Simulation summary

Compound	Space group	Case	Theory	Remark	Net spin on the atom (in its Voronoi cell) [electrons]
elemental silicon (Si)	-	V(Si)-Se(Si) pair, charge -1, spin 1/2, about Cs symmetry, nucleus: Si with 4 Si at 2.36 to 2.38 Å, 6.22 Å from the atom with the most spin, mean of 2 alike	DD-PBE0 on HSE06 geometries	sensitive to the k-mesh	0.015
4H-SiC	P63mc	interstitial Si, 4H polytype, charge -1, spin 1/2, about C1 symmetry, nucleus: Si with 2 C at 1.79 to 1.85 Å and 3 Si at 2.04 to 2.48 Å, part of the defect and with the most spin	r2SCAN on HSE06 geometries	this charge is never the stable one	0.388